MoCoB in Pnma, No. 62 was studied in r²SCAN+rVV10, where its net magnetic moment equals 0.00 μB/atom.

The (0001) surface of Ba3NiC6 in P63/m was studied in r2SCAN (remark: on (0001), next to Ba and C), where its barrier to splitting gaseous H2 in r2SCAN equals 0.17 eV, its barrier to splitting adsorbed H2 in r2SCAN equals 0.24 eV, its transition-state energy for splitting H2 in r2SCAN equals 0.17 eV and its energy of H2's fragments side by side in r2SCAN equals -0.30 eV.